We ran SCAN+rVV10 on Be2Si2P3Sb in C2 and found that its average electron effective mass is 0.28 m_0.

We ran DFT (PBEsol) on tetragonal La$_{3}$O$_{4}$At in P4/mmm and found that its average electron effective mass is 0.29 m_0.

When trigonal hafnium zirconium selenide HfZr$_{2}$Se$_{6}$ in P-31c is calculated with rev-vdW-DF2 (remark: doubtful: the gap is so narrow that the bands may be inverted), the average electron effective mass is 0.43 m_0.

When monoclinic PbZn$_{4}$S$_{3}$Se$_{2}$ in C2/m is calculated with DFT (r2SCAN), the average electron effective mass is 0.19 m_0.